At the DFT (PBEsol) level, YIn6GaN8 in P3m1 shows an elastic constant C33 of 224.9 GPa, an elastic constant C44 of 37.35 GPa, a Poisson's ratio (Hill average) of 0.340, a longitudinal speed of sound in a polycrystal of 5.535 km/s, a transverse speed of sound in a polycrystal of 2.725 km/s and an elastic Debye temperature of 367.3 K.

At the DFT (PBEsol) level, RbYSSe in R3m shows an elastic constant C33 of 76.15 GPa, an elastic constant C44 of 26.59 GPa, a Poisson's ratio (Hill average) of 0.244, a longitudinal speed of sound in a polycrystal of 4.288 km/s, a transverse speed of sound in a polycrystal of 2.496 km/s and an elastic Debye temperature of 271.7 K.

According to DFT (PBEsol), Ca2InIO6 in R3 has an elastic constant C33 of 92.86 GPa, an elastic constant C44 of 29.74 GPa, a Poisson's ratio (Hill average) of 0.329, a longitudinal speed of sound in a polycrystal of 5.068 km/s, a transverse speed of sound in a polycrystal of 2.561 km/s and an elastic Debye temperature of 345.1 K.

At the DFT (PBEsol) level, Sr2Cu3Ge in R-3m shows an elastic constant C33 of 93.51 GPa, an elastic constant C44 of 23.89 GPa, a Poisson's ratio (Hill average) of 0.304, a longitudinal speed of sound in a polycrystal of 3.950 km/s, a transverse speed of sound in a polycrystal of 2.095 km/s and an elastic Debye temperature of 260.9 K.